Calculated properties

Within LAK, SnPbGeSiO8 (space group Pmmm) (remark: doubtful: it includes the strain energy of another functional's geometry) is found to have an energy of mixing from Sn2GeSiO8 and Pb2GeSiO8 in the Pmmm structure of -7.775 meV/atom.